We ran DFT (r2SCAN) on a neutral Zn vacancy (site 1 of 3) in CaZn11 (I41/amd) (24-atom cell, Ca-rich) and found that its energy of formation is 0.49 eV.